First-principles data

Calculations on the gas-phase dissociative electron attachment e⁻ + CoCp(CO)(NMe3) → Co(CO)(NMe3) + Cp⁻ with r²SCAN-D4//ωB97X-D3(BJ) (remark: not checked against measurements; a ground state's spin is unsure) yield a thermochemical threshold at 0 K of 1.09 eV.

Calculations on the gas-phase ion-pair formation e⁻ + SiCl2(NMe2)2 → SiCl(NMe2)2⁺ + Cl⁻ + e⁻ with CCSD(T)//ωB97X-D3(BJ) (remark: not checked against measurements) yield a thermochemical threshold at 0 K of 7.14 eV.

With ωB97M-V//ωB97X-D3(BJ), we obtain for the gas-phase dissociative ionization e⁻ + MnCp(CO)(OH2) → MnCp(OH2)⁺ + CO + 2 e⁻ (remark: not checked against measurements; a ground state's spin is unsure) a thermochemical threshold at 0 K of 5.89 eV.

Calculations on the gas-phase dissociative electron attachment e⁻ + AlMe2(Me-amd) → AlMe(Me-amd)⁻ + CH3 (Me-amd: N,N'-dimethylacetamidinato) with CCSD(T)//ωB97X-D3(BJ) (remark: not checked against measurements) yield a thermochemical threshold at 0 K of 3.21 eV.

Calculations on gas-phase e⁻ + Pt(CO)2(C5H5N) → [Pt(CO)2]⁺ + C5H5N + 2 e⁻ (py: pyridine) with ωB97M-V//ωB97X-D3(BJ) (remark: not checked against measurements; far from the other functionals) yield a thermochemical threshold at 0 K of 9.27 eV.

Calculations on the gas-phase dissociative ionization e⁻ + Pd(OH)(Me-amd) → Pd(Me-amd) + OH⁺ + 2 e⁻ (Me-amd: N,N'-dimethylacetamidinato) with r²SCAN-D4//ωB97X-D3(BJ) (remark: not checked against measurements) yield a thermochemical threshold at 0 K of 16.18 eV.

With CCSD(T)//ωB97X-D3(BJ), we obtain for the gas-phase ion-pair formation e⁻ + IrCp(CO) → IrCp⁻ + CO⁺ + e⁻ (remark: not checked against measurements; a ground state's spin is unsure) a thermochemical threshold at 0 K of 15.60 eV.

With CCSD(T)//ωB97X-D3(BJ), we obtain for the gas-phase dissociative ionization e⁻ + PdCp(allyl) → PdCp + allyl⁺ + 2 e⁻ (remark: not checked against measurements; a structure keeps a stray imaginary mode) a thermochemical threshold at 0 K of 11.40 eV.

Calculations on the gas-phase dissociative electron attachment e⁻ + PH(NEtMe)2 → P(NEtMe)2⁻ + H with CCSD(T)//ωB97X-D3(BJ) (remark: not checked against measurements) yield a thermochemical threshold at 0 K of 2.63 eV.

With CCSD(T)//ωB97X-D3(BJ), we obtain for the gas-phase dissociative electron attachment e⁻ + CrO2Et2 → CrO2Et + C2H5⁻ (remark: not checked against measurements; some of this molecule's thresholds have a large triples correction) a thermochemical threshold at 0 K of 2.33 eV.

With r²SCAN-D4//ωB97X-D3(BJ), we obtain for the gas-phase dissociative electron attachment e⁻ + TeH(OtBu) → TeH⁻ + OtBu (remark: not checked against measurements) a thermochemical threshold at 0 K of -0.07 eV.

Calculations on [M − C3H5]⁺ formation by electron-impact dissociative ionization of gas-phase M = Ru(allyl)(CO)2, e⁻ + M → Ru(CO)2⁺ + allyl + 2 e⁻ with CCSD(T)//ωB97X-D3(BJ) (remark: not checked against measurements) yield a thermochemical threshold at 0 K of 10.76 eV.

With CCSD(T)//ωB97X-D3(BJ), we obtain for the gas-phase ion-pair formation e⁻ + CoBr(CO)3 → Co(CO)3⁺ + Br⁻ + e⁻ (remark: not checked against measurements; some of this molecule's thresholds have a large triples correction; a ground state's spin is unsure) a thermochemical threshold at 0 K of 7.01 eV.

Calculations on the gas-phase dissociative electron attachment e⁻ + SbH(iPr)2 → SbH(iPr)⁻ + iPr with CCSD(T)//ωB97X-D3(BJ) (remark: not checked against measurements) yield a thermochemical threshold at 0 K of 0.99 eV.

With r²SCAN-D4//ωB97X-D3(BJ), we obtain for the gas-phase ion-pair formation e⁻ + Ni(allyl)(hfac) → Ni(allyl)⁺ + hfac⁻ + e⁻ (hfac: hexafluoroacetylacetonato) (remark: not checked against measurements) a thermochemical threshold at 0 K of 7.92 eV.

With B2GP-PLYP-D3(BJ)//ωB97X-D3(BJ), we obtain for the gas-phase dissociative electron attachment e⁻ + GaMe2(hmds) → GaMe(hmds) + CH3⁻ (hmds: bis(trimethylsilyl)amido) (remark: not checked against measurements) a thermochemical threshold at 0 K of 3.23 eV.